{"compound": "monoclinic BiSrO2Br(010) slab", "space_group": "P2_1/m, no. 11", "system": "slab thickness = 4.2 Å", "method": "r2SCAN+D3(BJ)-ATM", "γ_surf [J/m2]": 0.54}
{"compound": "L12 Co3V", "system": "Al-on-vanadium substitution, 1-in-8 replacement", "method": "r2SCAN meta-GGA", "substitution energy [eV]": -0.14}
{"compound": "hexagonal Zr5Pb3P (zirconium lead phosphide)", "space_group": "P6_3/mcm, no. 193", "system": "neutral vacant Pb site, 36 atoms per supercell", "method": "HSEsol", "D(E) averaged from about 0.4 eV below to about 0.4 eV above EF [states/eV per atom]": 0.503}
{"compound": "Nb2FePd", "space_group": "P4/mmm", "system": "(110) surface, 4.0 Å film", "method": "r2SCAN meta-GGA", "work function Φ [eV]": 4.28}
{"compound": "Sc2Pd3Al", "space_group": "P-3m1", "system": "(10-10) surface, 7.8 Å film", "method": "r2SCAN meta-GGA", "γ_surf [J/m2]": 1.51}
{"compound": "tetragonal intermetallic Mg6IrZn", "space_group": "I4/mmm, no. 139", "system": "Sn-on-Zn substitution, 1-in-9 replacement", "method": "r2SCAN meta-GGA", "D(E) averaged from about 0.4 eV below to about 0.4 eV above EF [states/eV per atom]": 0.298}
{"compound": "triclinic Y6As2PS3", "space_group": "P-1, no. 2", "system": "neutral vacant As site, 36-atom supercell, referenced to the pure elements", "method": "DFT (PBEsol)", "formation enthalpy [eV]": 3.41}
{"compound": "monoclinic CoMnS3 (cobalt manganese sulfide)", "space_group": "P2_1/m, no. 11", "system": "(100) facet, slab thickness = 11.3 Å", "method": "WC", "calculated band gap [eV]": 0.00}
{"compound": "monoclinic Sc6S5 (scandium sulfide)", "space_group": "C2/m, no. 12", "method": "r2SCAN meta-GGA", "D(E) averaged from about 0.4 eV below to about 0.4 eV above EF [states/eV per atom]": 0.501}
{"compound": "orthorhombic Bi2Se3", "space_group": "Pnma", "method": "DFT-LDA", "remark": "doubtful: it includes the strain energy of another functional's geometry", "heat of formation [eV/atom]": -0.31, "experimental value": "Bi2Se3 (R-3m): formation enthalpy = -33.9 kcal/mol, or -0.294 eV/atom (298 K, free-energy function of solid estimated, Knudsen effusion)"}
{"compound": "orthorhombic intermetallic Zr3Pt3ZnAl2(010) slab", "space_group": "Amm2, no. 38", "system": "slab thickness = 18.3 Å", "method": "r2SCAN meta-GGA", "work function Φ [eV]": 3.96}
{"compound": "cubic intermetallic CaZn(110) slab", "space_group": "Pm-3m, no. 221", "system": "slab thickness = 20.4 Å", "method": "r2SCAN+rVV10", "γ_surf [J/m2]": 0.82}
{"compound": "tetragonal Al2CuAsSe2", "space_group": "I-4m2, no. 119", "system": "Bi-on-Se substitution, 1-in-10 replacement", "method": "GW (G₀W₀@r2SCAN)", "calculated E_LUMO − E_HOMO [eV]": 0.567}
{"compound": "Ba2RuInO6", "space_group": "Fm-3m", "system": "P substituting for O, 1 in 18", "method": "DFT (PBEsol)", "remark": "not the ground state; doubtful: the moment doesn't fit the electron count, so bands are partly filled on this k-mesh", "total spin moment per cell [μB]": 7.863, "max. atomic spin moment ms [μB]": 1.573}
{"compound": "intermetallic Sr2Ni3", "system": "(100) slab, ca. 8 Å thick, outermost strontium exchanged for calcium", "method": "r2SCAN meta-GGA", "spin polarization near the Fermi level [%]": -46.54, "max. atomic spin moment ms [μB]": 0.661}
{"compound": "orthorhombic Mo2W3GeSi9", "space_group": "Fmm2, no. 42", "system": "neutral vacant Mo site, 45 atoms per supercell", "method": "r2SCAN meta-GGA", "average outward relaxation of the first-neighbor shell around the defect [Å]": -0.039, "max. displacement of host atoms [Å]": 0.144}
{"compound": "W4Ge3Si5", "space_group": "Amm2", "method": "TM", "heat of formation [eV/atom]": -0.36}
{"compound": "triclinic SiAsS", "space_group": "P-1, no. 2", "system": "2D form, 4-layer slab", "method": "DFT-LDA", "remark": "doubtful: the cell may not be fully relaxed", "ionisation energy [eV]": 5.41}
{"compound": "triclinic calcium manganese pyrophosphate", "space_group": "P-1, no. 2", "system": "N-on-O substitution (site 7 of 7), 1-in-28 replacement", "method": "DFT (PBEsol)", "total spin moment per cell [μB]": 19}
{"compound": "hexagonal intermetallic CrIr3", "space_group": "P6_3/mmc, no. 194", "method": "r2SCAN meta-GGA", "total magnetic moment per atom [Bohr magnetons per atom]": 0.23}
{"compound": "trigonal SrY2S3 (strontium yttrium sulfide)", "space_group": "P-3m1, no. 164", "system": "Se-on-S substitution (next to 6 Y), 1-in-12 replacement", "method": "DFT (PBEsol)", "D(E) averaged from about 0.4 eV below to about 0.4 eV above EF [states/eV per atom]": 0.323}
{"compound": "monoclinic MnGe2Cl6", "space_group": "C2/m, no. 12", "method": "DD-RSH-CAM", "calculated largest energy gap near the Fermi level [eV]": 5.442, "calculated E_LUMO − E_HOMO [eV]": 5.442, "max. atomic spin moment ms [μB]": 4.664}
{"compound": "monoclinic La2ScZrAs4 (lanthanum scandium zirconium arsenide)", "space_group": "P2/m, no. 10", "system": "neutral vacant La site (site 2 of 2), 32-atom supercell, referenced to the pure elements", "method": "PET-OMat-S (machine-learned potential)", "formation enthalpy [eV]": 4.20}
{"compound": "orthorhombic InGa5P6 (indium gallium phosphide)", "space_group": "Pmm2, no. 25", "method": "DFT (PBEsol)", "GH [GPa]": 48.44, "Hill-averaged Young's modulus [GPa]": 121.2, "νH": 0.251, "Vickers hardness (empirical model) [GPa]": 7.315}